Calculated properties

At the PET-OMat-S (machine-learned potential) level, Cr4Mo (R-3m) shows a stiffness matrix element C44 of 125.0 GPa, a Poisson's ratio (Hill) of 0.285, a longitudinal sound speed in the polycrystalline material of 6.628 km/s, a transverse elastic wave velocity in the polycrystal of 3.637 km/s and a ΘD (elastic) of 520.2 K.
At the PBEsol+DMFT level, Ni3C (P6322) shows a largest paramagnetic-state d-shell local moment at long times of 0.071 Bohr magnetons, a largest equal-time local magnetic moment of any d shell of 1.054 Bohr magnetons and a mass enhancement factor of 1.371.